Computed values

Compound & Symmetry & Functional & Result \\
\hline
Zr$_{2}$Be$_{2}$Cd & Cmmm, no. 65 & r²SCAN & closest Be–Be contact distance 2.10 angstrom; shortest Be–Cd distance 2.55 angstrom; shortest Zr–Be distance 2.69 angstrom \\
CaMgGa$_{2}$Al$_{2}$ & P$\bar{3}$m1, no. 164 & r²SCAN & shortest Ga–Al distance 2.60 angstrom; shortest Mg–Al distance 2.95 angstrom; shortest Ca–Ga distance 3.21 angstrom \\
VTe2 & P-6m2 & r²SCAN+rVV10 & shortest V–Te distance 2.71 angstrom \\
Sc2GaSi & Amm2 & r²SCAN & shortest Ga–Si distance 2.48 angstrom; shortest Sc–Si distance 2.81 angstrom; shortest Sc–Ga distance 2.82 angstrom \\
Rb$_{3}$Cr$_{2}$Br$_{9}$ & P6$_{3}$/mmc, no. 194 & r²SCAN+U+rVV10 & shortest Cr–Br distance 2.45 angstrom; shortest Rb–Br distance 3.57 angstrom \\
calcium hydroxide bromide & P6$_{3}$mc, no. 186 & r²SCAN & shortest O–H distance 0.97 angstrom; shortest Ca–O distance 2.35 angstrom; shortest H–Br distance 2.79 angstrom \\
RhPd$_{14}$Sn & Amm2, no. 38 & r²SCAN & closest Pd–Pd contact distance 2.76 angstrom; shortest Pd–Sn distance 2.76 angstrom; shortest Rh–Pd distance 2.76 angstrom \\
CsKB$_{2}$Br$_{8}$ & P$\bar{3}$, no. 147 & r²SCAN+rVV10 & shortest B–Br distance 2.01 angstrom; shortest K–Br distance 3.28 angstrom; shortest Cs–Br distance 3.80 angstrom \\